Calculations on CsKPt (space group Pnma) with r²SCAN yield a crystallographic density D_x of 5.69 g/cc, an energy relative to competing phases of 74 meV atom⁻¹ and a cohesive energy (E_coh) of 2.50 eV/atom.
With rev-vdW-DF2, we obtain for Mg2SbSeI5 (space group Cm) a crystallographic density D_x of 4.74 g/cc and an energy relative to competing phases of 27 meV atom⁻¹.
In experiments on Cr2WO6 (P42/mnm), the density is 6680 kg/m³, or 6.68 g/cm³. With r²SCAN, we obtain for inverse trirutile Cr2WO6 a crystallographic density D_x of 6.85 g/cc, an energy relative to competing phases of -14 meV atom⁻¹ and a cohesive energy (E_coh) of 5.95 eV/atom.
With r²SCAN, we obtain for ZnCoSe2 (space group P-4m2) a crystallographic density D_x of 5.33 g/cc, an energy relative to competing phases of 3 meV atom⁻¹ and a cohesive energy (E_coh) of 3.38 eV/atom.
Calculations on KIr2Sb2 (space group I4/mmm) (no spin) with r²SCAN yield a crystallographic density D_x of 8.74 g/cc, a cohesive energy (E_coh) of 4.40 eV/atom and a DOS at the Fermi level of 0.32 per eV per atom.
With r2SCAN+U, we obtain for CuMnF4 (space group P1) a crystallographic density D_x of 4.31 g/cc and an energy relative to competing phases of 36 meV atom⁻¹.
With r²SCAN, we obtain for AgCaF5 (space group P21) (spin polarization neglected) a crystallographic density D_x of 3.91 g/cc and a cohesive energy (E_coh) of 3.82 eV/atom.
With r2SCAN+rVV10, we obtain for YbHO (space group F-43m) a crystallographic density D_x of 9.27 g/cc, an energy relative to competing phases of 2 meV atom⁻¹ and a cohesive energy (E_coh) of 4.74 eV/atom.
Calculations on Li2NiAuO4 (space group I4/mmm) with r2SCAN+U yield a crystallographic density D_x of 7.45 g/cc and a DOS at the Fermi level of 0.277 per eV per atom.
With r2SCAN+D4, we obtain for Te2O2F8 (space group P-1) a crystallographic density D_x of 4.32 g/cc and an energy relative to competing phases of 26 meV atom⁻¹.
Calculations on BaSiOSe2 (space group P21) with GGA-PBE yield a crystallographic density D_x of 3.69 g/cc, an energy relative to competing phases of 71 meV atom⁻¹ and a cohesive energy (E_coh) of 4.76 eV/atom.
With r²SCAN, we obtain for Na2Pd3Pb4 (space group R-3m) a crystallographic density D_x of 9.17 g/cc and a DOS at the Fermi level of 0.444 per eV per atom.